First-principles data

* TiCr₃Mg₂S₈ in R3̄m, No. 166: HSE calculated least direct gap 1.61 eV
* Mn₄MgO₄F₆ in P1, No. 1: r2SCAN+U calculated least direct gap 1.95 eV